Calculations on AgCaSeTe2Y [Cmcm] with r2SCAN+rVV10 yield a mean on site force constant (Ag) of 63 N/m, a mean on site force constant (Ca) of 37 N/m, a mean on site force constant (Y) of 93 N/m, a mean on site force constant (Te) of 85 N/m and a mean on site force constant (Se) of 92 N/m.